{"formula": "monoclinic Ba2Ga2Ge2PbPt2Sn", "sg": "C2", "xc": "LAK", "remark": "doubtful: it includes the strain energy of another functional's geometry", "excess enthalpy over a mechanical mixture of Aem2 BaPtGaSnGe and Aem2 BaPtGaPbGe [meV/atom]": 4.668}